DFT results

At the r2SCAN+rVV10 level, Ba2BiAlS5 in Pnma shows a distance to the next valence band of 0.00 eV.
According to hybrid DFT (HSE06), the cesium zinc indium fluoride CsZn2In2F7 in R32 has a calculated band gap of 2.23 eV.